Simulation summary

r²SCAN gives Ga2Rh in P4/mmm, tetragonal (constrained to the CoGa2 lattice) a DOS near E_F (about ±0.2 eV) of 0.372 states/eV per atom and an average electron speed at the Fermi level of 8.318 10⁵ m/s. r²SCAN+rVV10 gives IrNi3Ti4 in R-3m, rhombohedral ((0001) biaxial strain, ε = +0.8%) a DOS near E_F (about ±0.2 eV) of 1.163 states/eV per atom, a total energy per atom referenced to zero strain of 1.348 meV per atom and a mean in-plane normal stress in the tension-positive convention of 2.014 GPa.